Calculations on the etch step (*Ge)3GeH + HCl(g) → (*Ge)2GeHCl + *GeH (HCl breaking the Ge-Ge back bond) on Ge(111), with one H on each top Ge atom (1.25 nm² cell) with r²SCAN+rVV10 yield a d(Ge–Cl) of the new bond in the product of 2.20 Å and a d(Ge–H) of the new bond in the product of 1.53 Å.